Calculations on CaHfO₄H₂ (P2₁2₁2) with r²SCAN+rVV10 yield a crystal density of 5.57 g/cm3, an energy above the lowest-energy combination of other phases of 19 meV per atom and a cohesive energy Ec of 5.83 eV atom⁻¹. Calculations on CaCsBr₂Cl (P4/mmm) with HSE06 yield a theoretical minimum direct energy gap of 6.21 eV. Calculations on RhLi₂As (F-43m) with r²SCAN yield a crystal density of 6.12 g/cm3, an energy above the lowest-energy combination of other phases of 109 meV per atom, a cohesive energy Ec of 3.45 eV atom⁻¹ and a N(EF) of 0.48 per eV per atom. Calculations on rutile-type vanadium(II) fluoride with spin-polarised G₀W₀@HSE06 (with PBE+U's spin-orbit coupling added) yield an energy separation between spin-up and spin-down conduction band minima from one-shot GW on HSE06 with spin-orbit interaction of 0.00 eV, a fundamental gap from one-shot GW on top of HSE06 including spin–orbit effects of 5.62 eV and a separation between the CBM and the lowest empty d state in spin-orbit-corrected one-shot GW starting from HSE06 of 1.68 eV. With r²SCAN, we obtain for Bi₆AuBa₂ (Fm-3m) a heat of formation of -0.5 eV atom⁻¹. Calculations on CrLuSe₃ (Fddd) with r²SCAN+rVV10 yield an average volume per atom of 24 A^3/atom. Calculations on Ca4Bi2O (I4/mmm) with r²SCAN+rVV10 yield a crystal density of 5.40 g/cm3, an energy above the lowest-energy combination of other phases of -65 meV per atom and a cohesive energy Ec of 4.16 eV atom⁻¹. With r²SCAN+rVV10, we obtain for NaMoO2(IO4) (P21212) a heat of formation of -1.5 eV atom⁻¹.